formula, space group, system, functional, remark, result
LiO8, No. 2, "Na on the Li site, 1 out of 4", r2SCAN+D3(BJ), -, density of states within about 0.4 eV of the Fermi energy 0.298 states/eV per atom
EuZn2Ge2, No. 139, -, mBEEF, -, density of states within about 0.4 eV of the Fermi energy 0.525 states/eV per atom; spin polarization around the Fermi energy 48.68 %; largest on-site spin moment 6.719 μ_B
Pt3PdTe8, C2/m, "I substituting for Te (site 1 of 3), 1 in 24", DFT-PBEsol, -, density of states within about 0.4 eV of the Fermi energy 0.422 states/eV per atom
C15 NbCo2, Fd-3m, "Pb substituting for Co, 1 in 16", DFT (LDA), -, density of states within about 0.4 eV of the Fermi energy 1.482 states/eV per atom
MgLaPt, P31m, -, SCAN+rVV10, -, density of states within about 0.4 eV of the Fermi energy 0.690 states/eV per atom
Pt4CoCuAl6, No. 139, -, DFT-PBEsol, -, density of states within about 0.4 eV of the Fermi energy 0.358 states/eV per atom; maximum zone-centre vibrational frequency of the computational cell 358.9 cm-1
TiMo3Te8, No. 8, "neutral Ti on the Mo site (site 2 of 2), supercell of 24 atoms", DFT-HSE06, -, density of states within about 0.4 eV of the Fermi energy 0.295 states/eV per atom
La3Pt7Ag2, No. 12, "neutral La-site vacancy (16-fold site), supercell of 36 atoms", DFT-PBEsol, -, density of states within about 0.4 eV of the Fermi energy 0.558 states/eV per atom
Sc3Pt2Zn9, No. 12, "neutral Pt-site vacancy, supercell of 28 atoms", BEEF-vdW, -, density of states within about 0.4 eV of the Fermi energy 0.564 states/eV per atom
HfSnPt2Se8, P-1, "Ta substituting for Sn, 1 in 4", DFT-HSE06, -, density of states within about 0.4 eV of the Fermi energy 0.123 states/eV per atom
Y5Ni2Te, No. 69, "Se on the Te site, 1 out of 4", DFT-HSE06, -, density of states within about 0.4 eV of the Fermi energy 0.676 states/eV per atom
LaIrRhSnP, No. 129, -, vdW-DF-cx, -, density of states within about 0.4 eV of the Fermi energy 0.486 states/eV per atom
Hf2ZrTiSe8, No. 1, "neutral Se-site vacancy (site 6 of 8), supercell of 24 atoms", rVV10, doubtful: it relaxed to a cell whose proportions differ from the given one's by over 8%, density of states within about 0.4 eV of the Fermi energy 0.446 states/eV per atom
W3VS6Se2, No. 44, "neutral S on the Se site, supercell of 24 atoms", HSE06+D3(BJ), "doubtful: the cells may be in different spin or electronic states, so their differences needn't come from the stated change", density of states within about 0.4 eV of the Fermi energy 0.186 states/eV per atom
NbFeSe2, No. 14, -, DFT-r2SCAN, -, density of states within about 0.4 eV of the Fermi energy 0.359 states/eV per atom; spin polarization around the Fermi energy -17.92 %; largest on-site spin moment 2.570 μ_B
Ta2Ru3Co3, P-4m2, "Nb substituting for Ta (next to 8 Co and 4 Ru), 1 in 8", r2SCAN+rVV10, -, density of states within about 0.4 eV of the Fermi energy 1.004 states/eV per atom
Ca2RhIn3, No. 166, -, OFR2, -, density of states within about 0.4 eV of the Fermi energy 0.522 states/eV per atom
YbMgGe, Pnma, "neutral H interstitial, 24-atom cell", DFT-PBEsol, -, density of states within about 0.4 eV of the Fermi energy 4.671 states/eV per atom
Nb2MoRu, No. 123, "neutral Nb-site vacancy, supercell of 32 atoms", SOGGA, -, density of states within about 0.4 eV of the Fermi energy 0.624 states/eV per atom
Mn23C6, No. 225, -, DFT-r2SCAN, doubtful, density of states within about 0.4 eV of the Fermi energy 0.699 states/eV per atom; spin polarization around the Fermi energy 6.26 %; largest on-site spin moment 3.490 μ_B
Ta2Nb4As3P3, Cm, "Mo substituting for Nb (site 1 of 4), 1 in 12", r2SCAN+SOC, -, density of states within about 0.4 eV of the Fermi energy 0.250 states/eV per atom
Co3Ga, No. 225, -, WC, -, density of states within about 0.4 eV of the Fermi energy 1.225 states/eV per atom; spin polarization around the Fermi energy -65.10 %; largest on-site spin moment 1.671 μ_B
Ir5Co, P2/m, -, DFT-PBEsol, -, density of states within about 0.4 eV of the Fermi energy 1.156 states/eV per atom
PtAu2Zn, No. 123, "neutral Au-site vacancy, supercell of 32 atoms", v2-sregTM, -, density of states within about 0.4 eV of the Fermi energy 0.218 states/eV per atom